Q: What does DFT (r2SCAN) give for V_Al near the interfaces of SiO₂ on polar-terminated Al₀.₂₅Ga₀.₇₅N (0.6 Å into the Al0.25Ga0.75N from interface 1, the metal face, (0001), of Al0.25Ga0.75N against SiO2, at a site bonded to 3 N + 1 O, Fermi level at the VBM of Al0.25Ga0.75N, against fcc Al) (remark: one site in one model; the defect moves or rebonds away from this site; includes a wider rearrangement of the stack; not converged with the cell's size; not checked against measurements)?
A: The E_f (q = +3) is 4.88 eV.